Ag4B9Se9 in P-1 by r²SCAN -> spontaneous polarization 0.0 μC/cm2
HfZnBa2S5 in Cmc2_1 by r2SCAN+rVV10 -> spontaneous polarization 24.6 μC/cm2, upper bound on the polarization switching barrier 92.5 meV atom⁻¹, polar well depth ΔE per atom (upper bound) 92.5 meV atom⁻¹, upper limit of the intrinsic coercive field 45.0 MV/cm, total-energy difference E(nonpolar reference) − E(polar) 92.5 meV atom⁻¹
zinc monoselenide (ZnSe) in R3m by r²SCAN -> spontaneous polarization 57.7 μC/cm2, upper bound on the polarization switching barrier 290 meV atom⁻¹, polar well depth ΔE per atom (upper bound) 290 meV atom⁻¹, upper limit of the intrinsic coercive field 74.8 MV/cm, total-energy difference E(nonpolar reference) − E(polar) 290 meV atom⁻¹
CuP3O9 in Cc by r²SCAN -> spontaneous polarization 0.6 μC/cm2, upper bound on the polarization switching barrier 2.3 meV atom⁻¹, polar well depth ΔE per atom (upper bound) 2.3 meV atom⁻¹, total-energy difference E(nonpolar reference) − E(polar) 2.3 meV atom⁻¹
TcKCl3 in C2/c by r2SCAN+rVV10 -> spontaneous polarization 0.0 μC/cm2
NiNa2O2 in Cmc2_1 by r2SCAN+U -> spontaneous polarization 6.0 μC/cm2, upper bound on the polarization switching barrier 2.4 meV atom⁻¹, polar well depth ΔE per atom (upper bound) 2.4 meV atom⁻¹, upper limit of the intrinsic coercive field 8.8 MV/cm, total-energy difference E(nonpolar reference) − E(polar) 2.4 meV atom⁻¹
TiBa2OF6 in Cc by r²SCAN -> spontaneous polarization 36.1 μC/cm2, upper bound on the polarization switching barrier 101 meV atom⁻¹, polar well depth ΔE per atom (upper bound) 95.0 meV atom⁻¹, upper limit of the intrinsic coercive field 87.8 MV/cm, total-energy difference E(nonpolar reference) − E(polar) 95.0 meV atom⁻¹
Pb3Zr2TiO9 in P3m1 by r²SCAN -> spontaneous polarization 75.9 μC/cm2, upper bound on the polarization switching barrier 33.2 meV atom⁻¹, polar well depth ΔE per atom (upper bound) 33.2 meV atom⁻¹, upper limit of the intrinsic coercive field 7.8 MV/cm, total-energy difference E(nonpolar reference) − E(polar) 33.2 meV atom⁻¹
YCr2MoO6 in R3 by r2SCAN+U -> spontaneous polarization 82.8 μC/cm2, upper bound on the polarization switching barrier 202 meV atom⁻¹, polar well depth ΔE per atom (upper bound) 202 meV atom⁻¹, upper limit of the intrinsic coercive field 53.2 MV/cm, total-energy difference E(nonpolar reference) − E(polar) 202 meV atom⁻¹
Sr2Nb2O7 in Cmc21 by r²SCAN -> spontaneous polarization 28.2 μC/cm2, upper bound on the polarization switching barrier 4.3 meV atom⁻¹, polar well depth ΔE per atom (upper bound) 4.3 meV atom⁻¹, upper limit of the intrinsic coercive field 2.7 MV/cm, total-energy difference E(nonpolar reference) − E(polar) 4.3 meV atom⁻¹; vs observed: spontaneous polarisation = 9 μC/cm² (298 K)
LiInS2 in Pna21 by r²SCAN -> spontaneous polarization 55.8 μC/cm2, upper bound on the polarization switching barrier 80.0 meV atom⁻¹, polar well depth ΔE per atom (upper bound) 80.0 meV atom⁻¹, upper limit of the intrinsic coercive field 24.4 MV/cm, total-energy difference E(nonpolar reference) − E(polar) 80.0 meV atom⁻¹
thenardite-type disilver sulfate by r²SCAN -> spontaneous polarization 0.0 μC/cm2
ZnBeTe2 in Pmc21 by r2SCAN+rVV10 -> spontaneous polarization 54.9 μC/cm2, upper bound on the polarization switching barrier 251 meV atom⁻¹, polar well depth ΔE per atom (upper bound) 251 meV atom⁻¹, upper limit of the intrinsic coercive field 40.9 MV/cm, total-energy difference E(nonpolar reference) − E(polar) 251 meV atom⁻¹
Cr2HgO7 in P3_2 by r2SCAN+rVV10 -> spontaneous polarization 1.0 μC/cm2, upper bound on the polarization switching barrier 5.3 meV atom⁻¹, polar well depth ΔE per atom (upper bound) 5.3 meV atom⁻¹, total-energy difference E(nonpolar reference) − E(polar) 5.3 meV atom⁻¹
copper chromium thiophosphate (CuCrP2S6) in P2_1/c by r2SCAN+rVV10 -> spontaneous polarization 0.0 μC/cm2
Al4Sc2Sr6O15 in C2 by r²SCAN -> spontaneous polarization 5.9 μC/cm2, upper bound on the polarization switching barrier 13.8 meV atom⁻¹, polar well depth ΔE per atom (upper bound) 13.8 meV atom⁻¹, upper limit of the intrinsic coercive field 42.8 MV/cm, total-energy difference E(nonpolar reference) − E(polar) 13.8 meV atom⁻¹
BaMo3O10 in P21/c by r²SCAN -> spontaneous polarization 0.0 μC/cm2
double perovskite MgLa2GeO6 by r²SCAN -> spontaneous polarization 0.0 μC/cm2
In4Bi3S10 in P-1 by r²SCAN -> spontaneous polarization 0.0 μC/cm2
ordered Hg0.25Zn0.75Se in Pmn2_1 by r2SCAN+rVV10 -> spontaneous polarization 56.5 μC/cm2, upper bound on the polarization switching barrier 183 meV atom⁻¹, polar well depth ΔE per atom (upper bound) 183 meV atom⁻¹, upper limit of the intrinsic coercive field 35.5 MV/cm, total-energy difference E(nonpolar reference) − E(polar) 183 meV atom⁻¹
AgAlSe2 in P3m1 by r²SCAN -> spontaneous polarization 15.1 μC/cm2, upper bound on the polarization switching barrier 62.1 meV atom⁻¹, polar well depth ΔE per atom (upper bound) 7.4 meV atom⁻¹, upper limit of the intrinsic coercive field 97.5 MV/cm, total-energy difference E(nonpolar reference) − E(polar) 7.4 meV atom⁻¹
WMgGdNaO6 in P2_1 by r²SCAN -> spontaneous polarization 18.4 μC/cm2, upper bound on the polarization switching barrier 22.8 meV atom⁻¹, polar well depth ΔE per atom (upper bound) 22.8 meV atom⁻¹, upper limit of the intrinsic coercive field 26.4 MV/cm, total-energy difference E(nonpolar reference) − E(polar) 22.8 meV atom⁻¹
tungsten tetrabromide oxide (WOBr4) in I4 by r2SCAN+rVV10 -> spontaneous polarization 20.1 μC/cm2, upper bound on the polarization switching barrier 6.2 meV atom⁻¹, polar well depth ΔE per atom (upper bound) 6.2 meV atom⁻¹, upper limit of the intrinsic coercive field 3.0 MV/cm, total-energy difference E(nonpolar reference) − E(polar) 6.2 meV atom⁻¹
Bi4GeS7 in Cm by r2SCAN+rVV10 -> spontaneous polarization 2.8 μC/cm2, upper bound on the polarization switching barrier 10.3 meV atom⁻¹, polar well depth ΔE per atom (upper bound) -8.4 meV atom⁻¹, total-energy difference E(nonpolar reference) − E(polar) -8.4 meV atom⁻¹